{"compound": "LaNiAuGe₂", "space_group": "P4/nmm, tetragonal", "method": "r2SCAN", "modulus of the nickel nuclear quadrupole coupling e²Qq/h [MHz]": 6.13, "highest Ni NQR frequency [MHz]": 3.07}
{"compound": "CuScOSe", "space_group": "P4/nmm, tetragonal", "method": "r2SCAN", "modulus of the scandium nuclear quadrupole coupling e²Qq/h [MHz]": 23.1, "highest Sc NQR frequency [MHz]": 4.96, "electric field gradient V_zz at O [×10²¹ V/m²]": 0.47, "EFG asymmetry parameter η at the O site": 0.00, "modulus of the oxygen nuclear quadrupole coupling e²Qq/h [MHz]": 0.288, "highest O NQR frequency [MHz]": 0.086}
{"compound": "Rb₂GaPuCl₆", "space_group": "P2₁/c, monoclinic", "method": "r2SCAN+U", "modulus of the gallium nuclear quadrupole coupling e²Qq/h [MHz]": 2.58, "highest Ga NQR frequency [MHz]": 1.38}
{"compound": "BaRu₂O₆", "space_group": "Pbam, orthorhombic", "method": "r2SCAN", "modulus of the ruthenium nuclear quadrupole coupling e²Qq/h [MHz]": 28.0, "highest Ru NQR frequency [MHz]": 7.72}
{"compound": "HfCu₂Zn", "space_group": "P6₃/mmc, hexagonal", "method": "r2SCAN", "modulus of the copper nuclear quadrupole coupling e²Qq/h [MHz]": 0.977, "highest Cu NQR frequency [MHz]": 0.489, "electric field gradient V_zz at Zn [×10²¹ V/m²]": 8.23, "EFG asymmetry parameter η at the Zn site": 0.00, "modulus of the zinc nuclear quadrupole coupling e²Qq/h [MHz]": 24.3, "highest Zn NQR frequency [MHz]": 7.28}
{"compound": "MgHfZn₂", "space_group": "P4/mmm, tetragonal", "method": "r2SCAN", "modulus of the hafnium nuclear quadrupole coupling e²Qq/h [MHz]": 879, "highest Hf NQR frequency [MHz]": 188, "electric field gradient V_zz at Zn [×10²¹ V/m²]": -0.88, "EFG asymmetry parameter η at the Zn site": 0.00, "modulus of the zinc nuclear quadrupole coupling e²Qq/h [MHz]": 2.58, "highest Zn NQR frequency [MHz]": 0.775}
{"compound": "K₂Cu₂NpSe₄", "space_group": "C2/m, monoclinic", "method": "r2SCAN+rVV10", "modulus of the copper nuclear quadrupole coupling e²Qq/h [MHz]": 7.60, "highest Cu NQR frequency [MHz]": 4.26}
{"compound": "LaFeGeN", "space_group": "P4/nmm", "method": "r2SCAN", "modulus of the nitrogen nuclear quadrupole coupling e²Qq/h [MHz]": 1.32, "highest N NQR frequency [MHz]": 0.987}
{"compound": "NiIrGaAl", "space_group": "P4mm, tetragonal", "method": "r2SCAN", "modulus of the gallium nuclear quadrupole coupling e²Qq/h [MHz]": 8.15, "highest Ga NQR frequency [MHz]": 4.07, "electric field gradient V_zz at Al [×10²¹ V/m²]": 0.05, "EFG asymmetry parameter η at the Al site": 0.00, "modulus of the aluminum nuclear quadrupole coupling e²Qq/h [MHz]": 0.176, "highest Al NQR frequency [MHz]": 0.053}
{"compound": "VCuSb", "space_group": "I4/mmm, tetragonal", "method": "r2SCAN", "modulus of the copper nuclear quadrupole coupling e²Qq/h [MHz]": 4.91, "highest Cu NQR frequency [MHz]": 2.46, "electric field gradient V_zz at Sb [×10²¹ V/m²]": -11.7, "EFG asymmetry parameter η at the Sb site": 0.00, "modulus of the antimony nuclear quadrupole coupling e²Qq/h [MHz]": 154, "highest Sb NQR frequency [MHz]": 46.2}
{"compound": "Sc6CrSb2", "space_group": "P-62m", "method": "r2SCAN", "modulus of the antimony nuclear quadrupole coupling e²Qq/h [MHz]": 20.4, "highest Sb NQR frequency [MHz]": 6.11}
{"compound": "ZrRuSi", "space_group": "P-62m", "method": "r2SCAN", "modulus of the ruthenium nuclear quadrupole coupling e²Qq/h [MHz]": 41.8, "highest Ru NQR frequency [MHz]": 12.4}